Calculated properties

Crystal, Symmetry, System, Method, Result, experimental value
Zn2P2Se6, "P-1, #2", -, vdW-DF3-opt2, formation energy -0.3 eV per atom, -
HfW2B4, "Immm, #71", "wavelength: 450, thickness: 10", "PBEsol, from the optical spectrum", plasma energy of the free electrons 5.82 eV, -
Pt2H, "Cm, #8", nonmagnetic calculation, r2SCAN+rVV10, volume 12 Å³ per atom, -
K2Si2O5, "Cc, #9", -, r2SCAN+rVV10, density 2.51 g/cm³; energy above competing phases -3 meV/atom; cohesive energy 5.63 eV/atom, K2Si2O5 (orthorhombic): density 2.46 g/cm³
CuPaCl6, P-31m, no spin, r2SCAN, density 3.64 g/cm³; cohesive energy 3.98 eV/atom, -
CsY3Zn4Se2, "R-3m, #166", -, r2SCAN, volume 25 Å³ per atom, -
YScCCl2, "R3m, #160", -, the Bethe-Salpeter equation (on r2SCAN's bands), binding energy of the lowest singlet exciton by the Bethe-Salpeter equation 0.316 eV; height of the first bright exciton above the lowest singlet 11 meV; separation of the lowest singlet from the first that isn't dark 11 meV; total oscillator strength of the first bright exciton 2.67 per nm³; best-polarised oscillator strength of the first bright exciton 4.0 per nm³; height of the lowest singlet exciton above the lowest triplet 36.5 meV, -
NiRhH2, R-3m, -, PBEsol, formation energy -0.1 eV per atom, -